First-principles data

Q: What does classical Monte Carlo in a field (on HSE06's couplings and r²SCAN+U's moments) give for Cr2UO6 in P42/mnm (couplings: orders-hse06, transition: Curie, tesla: 5)?
A: The maximum magnetic entropy change for a field change of 5 T is 14.4 J/(kg K) and the peak isothermal entropy change per unit volume in a 5 T field is 102 mJ/(cm³ K).